Simulation summary

formula	symmetry	system	theory	remark	result
orthorhombic gadolinium cobalt germanide (GdCoGe3)	Pmn21	-	GGA-PBEsol	-	formation energy per atom -0.58 eV per atom
TaV2Ni6Cd3	Cmmm	-	HISS+SOC	-	volume per atom 13.6 A^3/atom
triclinic C4H20Cl6Ir2O6	P-1	uniaxial strain ∥ [100]: +3%, transverse dimensions constant	r²SCAN+D3(BJ)	doubtful	directional harmonic mean hole mass ⟨1/m_h*⟩⁻¹ 8.378 m_0
monoclinic HfGeN2O	Cc	-	HSE	-	calculated E_g (direct) 4.841 eV
α-SnO	P4/nmm	+2.4% shear strain between [001] and [110]	r²SCAN+D3(BJ)	-	average distance from each atom to its closest neighbor 2.215 Å; shortest O–X distance (X in the first shell) 2.215 Å; maximum first-shell bond length around oxygen 2.218 Å
cubic Cr3Co intermetallic	Pm-3n	uniaxial [001] strain of +0.8%	PBEsol+DMFT	-	largest long-lived d-shell local moment in the paramagnetic state 0.363 μ_B; max. instantaneous d moment 2.000 μ_B; effective mass enhancement 1.482
trigonal CoCu intermetallic	P3m1	under 2 GPa pressure	GGA-PBEsol	-	unit-cell edge length a 2.467 Å; cell parameter along the c axis 8.154 Å; density ρ 9.466 g/cm^3; average distance from each atom to its closest neighbor 2.422 Å; minimum nearest-neighbour distance for Cu 2.467 Å
cubic lanthanum aluminum fluoride (LaAlF6)	Fm-3m	uniaxial [110] strain of +2%	CHGNet 0.3.0 (machine-learned potential)	-	elastic strain energy 0.360 meV per atom; uniaxial stress σ (positive in tension) 0.377 GPa